First-principles data

We ran LAK on r2SCAN geometries on a Ga atom (bonded to 4 O at 1.82 to 1.93 Å) in InGaZnO<sub>4</sub> (amorphous, low density, 5.53 g/cm³) (defect-free quenched configuration #8) (remark: such values missed their lab check; a learned potential made the glass; the sign means little, as η is near 1) and found that its ⁷¹Ga quadrupole coupling constant (C_Q) is 22.5 MHz.